r2SCAN gives Co on Nb's site in B-Nb2O5 (C2/c) a local magnetic moment on the Co atom in charge state 0, within its PAW sphere of 1.01 Bohr magnetons and a local magnetic moment on the Co atom in charge state -3, within its PAW sphere of 2.65 Bohr magnetons. r2SCAN predicts that Co(i) in cubic yttria (Ia-3) (remark: a lower state may be missing) has a local magnetic moment on the Co atom in charge state +4, within its PAW sphere of 1.01 Bohr magnetons, a local magnetic moment on the Co atom in charge state +2, within its PAW sphere of 2.50 Bohr magnetons, a local magnetic moment on the Co atom in charge state +1, within its PAW sphere of 1.90 Bohr magnetons and a local magnetic moment on the Co atom in charge state -2, within its PAW sphere of -0.09 Bohr magnetons.